W13Cr3 [Amm2], Hf substituting for W (site 2 of 7), 1 in 26 by HSE06 hybrid DFT → density of states N(E) averaged over approximately E<sub>F</sub> ± 0.4 eV 0.333 states/eV per atom
ScAg<sub>3</sub>Zn<sub>8</sub> [P3m1] by DFT-LDA → density of states N(E) averaged over approximately E<sub>F</sub> ± 0.4 eV 0.364 states/eV per atom
Si<sub>4</sub>Ge<sub>3</sub>Sn [Cmm2], boron substituting for silicon (B<sub>Si</sub>) (next to 1 Ge, 2 Si and 1 Sn), 1 of 16 replaced by BEEF-vdW (remark: doubtful: it includes the strain energy of another functional's geometry) → energy of substitution 0.73 eV
Zr<sub>3</sub>Ni<sub>2</sub>Si<sub>4</sub> [C2/m], (010) slab, 7.8-Å-thick slab by SevenNet-l3i5 (machine-learned potential) → surface energy γ 1.67 J m⁻²
TiVO<sub>4</sub> [Pmc2<sub>1</sub>] by DFT (PBEsol) → minimum optical phonon frequency ω<sub>min</sub> at the Γ point (imaginary modes negative) 40.01 cm⁻¹
Mg<sub>3</sub>ZnAl [C2/m], (100) slab, 10.4-Å-thick slab by DFT (PBEsol) → density of states N(E) averaged over approximately E<sub>F</sub> ± 0.2 eV 0.329 states/eV per atom
BaSrCa<sub>4</sub>P<sub>2</sub>Sb<sub>2</sub> [I4mm] by DFT-LDA → computed band gap 1.47 eV
ZnCr<sub>2</sub>Te<sub>4</sub> [Fd-3m], neutral tellurium vacancy (V<sub>Te</sub>), 28-atom cell, μ<sub>i</sub> = μ<sub>i</sub>(pure element) by r2SCAN+rVV10 (remark: doubtful: it includes the strain energy of another functional's geometry) → defect formation enthalpy ΔH<sub>f</sub> 2.63 eV
Fe<sub>3</sub>Pt<sub>4</sub>Ni [Pmma], copper substituting for iron (Cu<sub>Fe</sub>) (site 2 of 3), 1 of 12 replaced by r2SCAN meta-GGA → spin polarisation in the vicinity of the Fermi level -47.57 %, net spin magnetic moment per cell 45.49 μB, largest on-site spin moment 3.412 μB
SrY<sub>4</sub>In<sub>5</sub> [P4/mmm] by DFT (PBEsol) → formation energy from the elements -0.53 eV per atom
La<sub>2</sub>Ni<sub>2</sub>Ga [P4/mbm] by HSE06 hybrid DFT → density of states N(E) averaged over approximately E<sub>F</sub> ± 0.2 eV 0.505 states/eV per atom
strontium pyroniobate (Sr<sub>2</sub>Nb<sub>2</sub>O<sub>7</sub>) [C2/m] by HSE06 hybrid DFT → a-axis lattice constant 6.946 Å, b 10.26 Å, lattice parameter c 5.614 Å